1. α-quartz SiO2(10-10) with 7.6 vicinal silanols per nm²: PBEsol ΔSCF on r2SCAN+rVV10 geometries (remark: its lab check passed, but had no case like this) vacuum-referenced Si 2p3/2 XPS binding energy of the interior component at a depth of roughly 5 Å (calibrated to a single measured peak) 108.53 eV, vacuum-referenced O 1s XPS binding energy of the interior component at a depth of roughly 5 Å (calibrated to a single measured peak) 538.08 eV
2. the gas-phase ion-pair formation e⁻ + AlOCl → AlCl⁺ + O⁻ + e⁻: ωB97M-V//ωB97X-D3(BJ) (remark: not checked against measurements) thermochemical onset at 0 K 11.99 eV
3. free pair of neutral chromium and tin atoms, most stable electronic state found, E = 0 for the dissociated atoms: scalar-relativistic r2SCAN (remark: not checked against measurements) pair potential V(r) at r = 0.3 Å 7751.3 eV, pair potential V(r) at r = 0.35 Å 5222.5 eV, pair potential V(r) at r = 0.4 Å 3653.3 eV, pair potential V(r) at r = 0.45 Å 2644.0 eV, pair potential V(r) at r = 0.5 Å 1954.2 eV, pair potential V(r) at r = 0.6 Å 1059.7 eV
4. the reaction MoCpN* → MoN* + (Cp)* on Mo(110): harmonic transition-state theory on rev-vdW-DF2 (remark: this method missed its lab check on barriers) base-10 logarithm of the forward reaction rate constant in s⁻¹ at 200 °C 3.9, base-10 logarithm of the forward reaction rate constant in s⁻¹ at 300 °C 5.5, base-10 logarithm of the forward reaction rate constant in s⁻¹ at 400 °C 6.5, log10 of the site-normalized backward rate constant in s⁻¹ at unit coverages, 300 °C 8.0
5. amorphous Al2O3 with 7.2×10¹⁴ OH/cm², reaction O-[C3H9Si]* + MoO2Cl2 → O-MoO2Cl* + [C3H9Si]Cl at a full inhibitor layer of (diethylamino)trimethylsilane (bound by SiMe3(NEt2) + H* → SiC3H9* + C4H11N; 2.7 per nm²), less one molecule per cell,, 1.11 nm² supercell, gas pressure 10 Pa: transition-state theory on HSE06-D3(BJ)//r2SCAN+rVV10 (remark: not checked against measurements; one patch of a glass that a learned potential made; the slab has a lower form; with estimated vibrations) log10 of the net rate per site in s⁻¹ at 250 °C, for this reaction in the absence of competing ones -3.4, log10 of the net rate per site in s⁻¹ at 400 °C, for this reaction in the absence of competing ones -3.0, log10 of the net rate per site in s⁻¹ at 550 °C, for this reaction in the absence of competing ones -2.8
6. Si-I, zirconium at an interstitial site, charge 0, spin 1, about C3v symmetry, nucleus: Si with 4 Si at 2.34 to 2.47 Å and 1 Zr at 2.78 Å, 2.78 Å from the atom with the most spin, mean of 3 alike: HSE (remark: the ground state is unsure; not fully relaxed) net spin within the atom's Voronoi cell 0.123 electrons, PAW-sphere s spin population of the atom 0.001 electrons, PAW-sphere p spin population of the atom 0.036 electrons, d-orbital spin population in the atom's PAW sphere 0.002 electrons
7. TiO2(110) (rutile, initially clean) + 0.9 HF(ads) per nm², periodic surface cell, 1.15 nm² in area: r2SCAN+rVV10 (remark: sensitive to the slab's thickness) E_vac(modified) − E_vac(unmodified), each relative to the potential deep in the slab 0.00 eV
8. hydroxylated monoclinic HfO2(-111) surface (2.3 terminal OH/nm², 2.3 bridging OH/nm²), C atom (bonded to H, 2 C and Co; one of 5 alike) of intact adsorbed CoCp(CO)2, adsorbed at a surface density of 0.76 × 10¹⁴ per cm²: r2SCAN ΔSCF on r2SCAN+rVV10 geometries (remark: its lab check passed, but had no case like this; a bond of the surface opens; less sure, as electrons probably drifted into a level that the hole pulls down) C 1s binding energy (referenced to the vacuum level of the adsorbate-free surface, calibrated to one measured line) 289.78 eV
9. InN (P63mc), a-type threading dislocation, Burgers vector b = 1/3⟨11-20⟩, ξ ∥ [0001], glide plane (1-100), most stable core structure found, periodic dipole array, core–core distance 19 Å: LAK on r2SCAN geometries (remark: not checked against measurements; a filled level lies in the conduction band, which a lone core would probably empty) total dislocation energy per unit length, core plus elastic 1.674 eV/Å
10. In2O3:F (Ia-3, 4.17% of O sites, [F] = 1.9×10²¹ cm⁻³), periodic dopants in charge state q = 0, undoped lattice parameters from r2SCAN: r²SCAN (remark: the same calculation in HSE06 missed its lab check) [m_opt(SOC) − m_opt(no SOC)]/m_opt(no SOC) for the rigid-band pristine host with the same number of electrons 0.0 %
11. In-Ga-Zn oxide (amorphous, 2:1:3 metal atomic ratio), In atom (neighbours O at 2.09, 2.13, 2.20, 2.23, 2.25 and 2.38 Å; nearest metal Zn at 2.89 Å; 3.42 Å from the defect) at an O vacancy (charge +1; the missing O was bonded to 2 In and 2 Zn; nearest metals Zn at 2.0 Å, In at 2.1 Å, In at 2.4 Å, Zn at 2.8 Å and In at 3.4 Å): LAK on r2SCAN geometries (remark: not checked against measurements; a learned potential made the glass; it may ionize in a larger cell; the isotropic part lacks core polarization; this form is never the stable one in HSE06) isotropic ¹¹⁵In HFCC 89.0 MHz, principal ¹¹⁵In hyperfine coupling constant of least magnitude 88.0 MHz, ¹¹⁵In hyperfine interaction along the principal axis of second-strongest coupling 88.0 MHz, principal value of A(¹¹⁵In) with the largest magnitude 92.0 MHz
12. gas-phase reaction SbH2(NiPr2) → SbH3 + iPrN=CMe2: transition-state theory on ωB97M(2)//PBE0-D3(BJ) (remark: not checked against measurements) log10 of the high-pressure-limit rate constant in s⁻¹ at 200 °C -16.2, log10 of the high-pressure-limit rate constant in s⁻¹ at 300 °C -11.0, log10 of the high-pressure-limit rate constant in s⁻¹ at 400 °C -7.4
13. clean C54-TiSi2(001) slab, surface Ti atom (bonded to 6 Si, and to 5 C of the adsorbate; 0.5 Å above the adsorbate-free surface's top heavy atom) beside intact adsorbed Pt(MeCp)Me3, adsorbed at a surface density of 0.64 × 10¹⁴ per cm²: r2SCAN on r2SCAN+rVV10 geometries (remark: the thin slab distorts; the surface is metastable, as it has a lower form; partly dissociated, with a bond stretched by over 18%; at best metastable, as a reacted form is lower) atoms-in-molecules (AIM) charge on Ti in the ground state 1.39 e, Bader charge on Ti in the core-hole state, including the charge of the hole 0.99 e
14. surface reaction CuCl* + Si* = Cu* + SiCl* on the (111) facet of Cu: r2SCAN+rVV10//rev-vdW-DF2 (remark: the same calculation in rev-vdW-DF2 missed its lab check; the saddle is only one stage's, and another may be higher; a lower minimum lies just before the saddle; DFT didn't follow the whole path; the top lies below the separated reactants or products) activation barrier with respect to the separately adsorbed reactants -0.01 eV
15. aqueous-phase attack of the OH⁻ ion that cleaves the Si–N bond of Si(NHSiH3)2(OH)-NHSiH3 (a cluster representing silicon nitride), explicit solvation by 3 further H2O, 1 mol dm⁻³ etchant, by an associative mechanism: ωB97M-V/SMD//B3LYP-D4 (remark: this method missed its lab check) electronic energy change on forming the reactant complex from the isolated reactants -72.1 kJ mol⁻¹, electronic energy of the Si–O bond-forming first transition state with respect to the separated reactants -27.0 kJ mol⁻¹, electronic energy of INT1 (adduct) relative to the isolated reactants -64.7 kJ mol⁻¹, electronic energy of the hydrogen-transfer transition state (TS2) referenced to the infinitely separated reactants -27.6 kJ mol⁻¹, electronic energy of the second intermediate (adduct) relative to the isolated reactants -37.9 kJ mol⁻¹, third-step (Si–N bond scission) transition-state electronic energy relative to the reactants at infinite separation -34.6 kJ mol⁻¹
16. GaN (P63mc), silicon replacing gallium at the prismatic stacking fault on the (11-20) plane, displacement vector 1/2[1-101], charge state +1: HSE06 on r2SCAN geometries (remark: not checked against measurements) ΔE_seg (site adjacent to the fault plane, nearest position, negative = segregation favored) 0.017 eV, minimum segregation energy among sites near the fault, negative if attractive -0.208 eV
17. gas-phase dissociative ionization e⁻ + GaCl2(Me-amd) → GaCl2 + Me-amd⁺ (rearranged) + 2 e⁻, Me-amd: N,N'-dimethylacetamidinato: B2GP-PLYP-D3(BJ)//ωB97X-D3(BJ) (remark: not checked against measurements) thermochemical onset at 0 K 12.43 eV
18. amorphous oxide of In and Zn in the atomic ratio 1:2, O atom (bonded to 1 In and 3 Zn; 2.72 Å from the defect) at an O vacancy holding one H (charge -1; as H on metal; the missing O was bonded to 4 In; nearest metals In at 1.9 Å, In at 2.2 Å, In at 2.3 Å, In at 2.7 Å and Zn at 2.9 Å): LAK on r2SCAN geometries (remark: such values missed their lab check; a learned potential made the glass; it may ionize in a larger cell; metals trap two of the electrons, and in HSE06 such forms are almost never as stable as charge +1) ¹⁷O quadrupole coupling constant (C_Q) 3.79 MHz
19. Si-C bond breaking by F⁻ in the water-solvated SiF3-CH3 cluster model of a low-dielectric-constant organosilicate, 4 extra explicit H2O, [etchant] = 1 M, associative alternative to the lowest pathway found: LC-ωPBE-D3(BJ)/SMD//B3LYP-D4 (remark: this method missed its lab check; a structure keeps a stray imaginary mode) activation free energy at 25 °C (largest rise from the reactants or any earlier minimum) 134.7 kJ mol⁻¹
20. m-ZrO2, silicon-hydrogen pair (Si_Zr–H_i), charge -1, C1 symmetry, local vibrational mode: the 6th highest of 6, mainly a stretch of O-Si: r²SCAN (remark: its lab check passed, but had no case like this; may lie within the host's longitudinal optical band) harmonic vibrational frequency shift on substituting ³⁰Si for the defect's ²⁸Si -8.6 cm^-1, ¹⁶O → ¹⁸O isotope shift of the harmonic frequency for an O atom 1.66 Å from the defect Si atom -26.2 cm^-1
21. dissociation of an isolated GeCl(OH) molecule into Ge(OH) and Cl⁻ upon capture of a free electron: PBE0-D3(BJ)//ωB97X-D3(BJ) (remark: not checked against measurements) thermochemical onset at 0 K 0.76 eV
22. amorphous Ga2O3, O atom (bonded to 3 Ga; 3.24 Å from the defect) at interstitial H (charge +1; as a hydroxyl; nearest metals Ga at 2.4 Å, Ga at 2.5 Å, Ga at 2.5 Å, Ga at 2.7 Å and Ga at 2.8 Å): r²SCAN (remark: not checked against measurements; a learned potential made the glass; without the cell's charged background, about 0.2 eV higher per unit of positive charge; with the core hole its sign may differ) initial-state O 1s core-level binding energy shift relative to the O average in the defect-free film 0.87 eV, O 1s binding energy shift in the initial-state approximation, relative to the same atom without the defect 0.13 eV
23. Sr-substituted polar orthorhombic ZrO2 with Sr on 3.12% of cation sites and 1.56% of the O sites vacant to compensate it, in-plane lattice fixed to the polar phase's (001) plane at 0% biaxial strain, most stable orientation of this phase, one Zr31SrO63 special quasirandom structure: HSE06 on r2SCAN+rVV10 geometries (remark: not checked against measurements) energy above the polar Pca2_1 film 0.0 meV per formula unit
24. SiO2 on (001) silicon (model 2), O atom (bonded to 2 Si at 1.61 to 1.62 Å with an angle of 159°; 3.5 Å from the defect's centre; 0.2 Å into the Si from the interface) at a Si dangling bond (backed by three O) (charge 0; spin moment 1 μB; 2.6 Å into the amorphous SiO2 from the interface) in a stack: PBEsol ΔSCF on HSE06 geometries (remark: atoms' shifts narrowly missed their lab check; one small model of the interface; the mean of any spin-split line) change in the same atom's O 1s binding energy on introducing the defect 0.01 eV